Relaxed structures from a DFT study of Sc on Sn's site in SnO2 (P42/mnm)

They can include metastable forms and reference structures, such as a clean host or a free molecule. Learned potentials proposed many of the starting structures, and made any amorphous part.

A periodic cell (O80ScSn39, net moment 1 μB), relaxed in HSEsol:
120
Lattice="9.4363 -4.7181 -6.3447 -4.7181 -9.4363 6.3447 -9.4363 4.7181 -6.3447" pbc="T T T"
O 0.929 -0.927 -11.064
O 1.454 -3.287 -9.504
O -1.449 -1.417 -9.531
Sn 0.081 -0.081 -9.466
O -3.262 1.437 -9.535
O -3.813 -5.624 -7.93
O -0.904 -3.784 -7.932
O 3.821 -3.816 -7.923
Sn -2.358 -2.354 -7.931
Sn 2.387 -2.387 -7.92
O -3.8 -0.914 -7.934
O 0.948 -0.944 -7.878
O -5.623 0.912 -7.933
O -3.266 1.437 -6.353
O -3.284 -7.965 -6.319
O 3.275 -6.168 -6.342
O -1.434 -6.144 -6.349
Sn -4.713 -4.715 -6.34
Sn 0.005 -4.713 -6.344
Sn 4.728 -4.733 -6.338
O -3.272 -3.271 -6.343
O 1.462 -3.29 -6.336
O 6.177 -3.281 -6.323
O -6.161 -1.444 -6.344
O -1.443 -1.441 -6.344
Sn -4.716 -0.002 -6.344
O -7.99 1.443 -6.344
O -0.907 -8.529 -4.751
O 3.797 -8.52 -4.759
Sn -2.343 -7.076 -4.769
Sn 2.351 -7.082 -4.759
Sn 7.076 -7.094 -4.77
Sn -7.161 -6.99 -4.76
O -3.796 -5.625 -4.754
O 0.907 -5.646 -4.757
O 5.634 -5.644 -4.751
O -5.644 -3.806 -4.758
O -0.909 -3.8 -4.756
O 3.817 -3.801 -4.762
Sn -7.081 -2.356 -4.757
Sn -2.355 -2.36 -4.753
Sn 2.363 -2.358 -4.755
O -8.522 -0.916 -4.757
O -3.801 -0.919 -4.761
O 0.919 -0.916 -4.757
O -5.632 0.912 -4.758
Sn -7.077 2.357 -4.751
O -5.655 -8.499 -4.726
O -1.428 -10.894 -3.159
Sn 0.015 -9.454 -3.169
Sn 4.71 -9.43 -3.171
O -3.304 -7.984 -3.187
O 1.446 -8 -3.168
O 6.166 -7.99 -3.171
O -6.155 -6.171 -3.19
O -1.45 -6.162 -3.172
O 3.271 -6.166 -3.173
Sn -9.465 -4.689 -3.159
Sn -4.711 -4.709 -3.174
Sn 0.003 -4.72 -3.172
Sn 4.714 -4.726 -3.175
O -8.004 -3.265 -3.17
O -3.273 -3.269 -3.163
O 1.471 -3.308 -3.183
O -10.884 -1.441 -3.158
O -6.159 -1.447 -3.172
O -1.445 -1.444 -3.174
Sn -9.435 -0.006 -3.167
Sn -4.711 -0.006 -3.174
O -3.285 1.449 -3.176
O 0.951 -0.95 -1.658
Sn 2.387 -11.821 -1.588
O 0.928 -10.358 -1.57
O -5.613 -8.541 -1.597
O -0.931 -8.521 -1.604
O 3.8 -8.519 -1.579
Sn -7.065 -7.09 -1.593
Sn -2.369 -7.07 -1.589
Sn 2.357 -7.077 -1.585
O -8.516 -5.635 -1.597
O -3.816 -5.64 -1.59
O 0.913 -5.638 -1.585
O -10.366 -3.801 -1.569
O -5.646 -3.812 -1.592
O -0.909 -3.799 -1.586
Sn -11.817 -2.357 -1.57
Sn -7.078 -2.36 -1.585
Sn 2.368 -2.37 -1.597
Sn -2.347 -2.347 -1.573
O -8.515 -0.913 -1.582
O -3.8 -0.916 -1.585
Sc 0.086 -0.086 -0.077
O -1.429 -10.886 0.005
O 3.281 -10.889 0.02
Sn -4.718 -9.432 0.018
Sn -0.024 -9.411 -0.013
O -3.276 -7.987 -0.001
O 1.434 -7.986 0
O -10.879 -6.168 0
O -6.159 -6.171 -0.007
O -1.447 -6.157 -0.003
Sn -9.435 -4.729 0.001
Sn -4.727 -4.72 -0.002
Sn 0.003 -4.716 0.001
O -7.994 -3.281 -0.002
O -3.286 -3.291 -0.007
O -1.465 -1.441 0.024
O 0.883 -10.297 1.588
O -5.635 -8.516 1.585
O -0.931 -8.505 1.584
Sn -7.077 -7.08 1.585
Sn -2.365 -7.061 1.592
O -8.516 -5.641 1.581
O -3.809 -5.627 1.588
O -0.913 -3.81 1.592
O -1.415 -10.895 3.164
Sn -4.721 -9.43 3.177
O -3.273 -7.984 3.172
O -6.172 -6.148 3.168
O -5.629 -8.523 4.737

A periodic cell (O80ScSn39, charge -1), relaxed in HSEsol:
120
Lattice="9.4363 -4.7181 -6.3447 -4.7181 -9.4363 6.3447 -9.4363 4.7181 -6.3447" pbc="T T T"
O 0.926 -0.928 -11.068
O 1.453 -3.293 -9.508
O -1.453 -1.446 -9.512
Sn 0 0 -9.535
O -3.295 1.457 -9.507
O -3.799 -5.624 -7.935
O -0.916 -3.797 -7.932
O 3.795 -3.804 -7.925
Sn -2.365 -2.355 -7.934
Sn 2.356 -2.356 -7.931
O -3.814 -0.912 -7.928
O 0.914 -0.915 -7.928
O -5.649 0.92 -7.931
O -3.248 -7.97 -6.344
O 3.275 -6.161 -6.345
O -1.426 -6.146 -6.345
Sn -4.718 -4.723 -6.344
Sn 0 -4.712 -6.344
Sn 4.724 -4.716 -6.344
O -3.277 -3.273 -6.344
O 1.442 -3.272 -6.344
O 6.154 -3.266 -6.344
O -6.167 -1.44 -6.345
O -1.45 -1.442 -6.345
Sn -4.731 0.012 -6.344
Sn 0 0 -6.344
O -7.989 1.435 -6.344
O -3.278 1.445 -6.344
O -0.904 -8.522 -4.752
O 3.798 -8.522 -4.759
Sn -7.058 -7.094 -4.754
Sn -2.363 -7.085 -4.77
Sn 2.359 -7.077 -4.759
Sn 7.08 -7.069 -4.77
O -3.799 -5.624 -4.754
O 0.92 -5.632 -4.759
O 5.621 -5.632 -4.752
O -5.63 -3.796 -4.759
O -0.916 -3.797 -4.757
O 3.795 -3.804 -4.764
Sn -7.077 -2.359 -4.758
Sn -2.365 -2.355 -4.755
Sn 2.356 -2.356 -4.758
O -8.525 -0.922 -4.759
O -3.814 -0.912 -4.761
O 0.914 -0.915 -4.761
O -5.649 0.92 -4.758
Sn -7.096 2.376 -4.754
O -5.644 -8.508 -4.723
O -1.424 -10.893 -3.163
Sn 0.009 -9.445 -3.17
Sn 4.719 -9.434 -3.174
O -3.266 -7.99 -3.167
O 1.446 -7.994 -3.172
O 6.158 -7.99 -3.179
O -1.441 -6.164 -3.179
O 3.271 -6.16 -3.172
O -6.172 -6.143 -3.163
Sn -9.428 -4.727 -3.174
Sn -4.717 -4.716 -3.17
Sn -0.001 -4.72 -3.174
Sn 4.709 -4.709 -3.17
O -7.99 -3.276 -3.172
O -3.278 -3.272 -3.165
O 1.453 -3.293 -3.181
O -10.877 -1.446 -3.165
O -6.165 -1.442 -3.173
O -1.453 -1.446 -3.177
Sn -9.438 -0.001 -3.17
Sn -4.727 0.009 -3.174
Sn 0 0 -3.154
O -3.295 1.457 -3.182
Sn 2.378 -11.812 -1.591
O 0.931 -10.356 -1.586
O -5.633 -8.521 -1.584
O -0.905 -8.524 -1.583
O 3.806 -8.514 -1.586
Sn -7.075 -7.08 -1.586
Sn -2.353 -7.08 -1.589
Sn 2.359 -7.077 -1.586
O -8.514 -5.632 -1.581
O -3.803 -5.639 -1.587
O 0.912 -5.64 -1.585
O -10.34 -3.804 -1.593
O -5.638 -3.804 -1.585
O -0.919 -3.812 -1.59
Sn -11.799 -2.367 -1.574
Sn -7.077 -2.359 -1.585
Sn -2.356 -2.351 -1.574
Sn 2.34 -2.342 -1.591
O -8.517 -0.914 -1.585
O -3.815 -0.914 -1.592
O 0.926 -0.928 -1.621
O -1.44 -10.881 0
O 3.271 -10.87 0
Sn 0.013 -9.448 0
O -3.268 -7.994 0
O 1.448 -7.996 0
O -10.872 -6.169 0
O -6.16 -6.164 0
O -1.441 -6.163 0
Sn -9.442 -4.72 0
Sn -4.719 -4.723 0
Sn -0.001 -4.713 0
O -7.994 -3.274 0
O -3.293 -3.289 0
O -1.47 -1.466 0
Sc 0 0 0
O 0.93 -10.356 1.586
O -5.633 -8.521 1.584
O -0.905 -8.524 1.583
Sn -7.075 -7.08 1.587
Sn -2.354 -7.08 1.59
O -8.514 -5.632 1.581
O -3.803 -5.639 1.587
O -0.919 -3.812 1.59
O -1.424 -10.893 3.163
O -3.265 -7.99 3.168
O -6.172 -6.143 3.163
O -5.645 -8.508 4.723
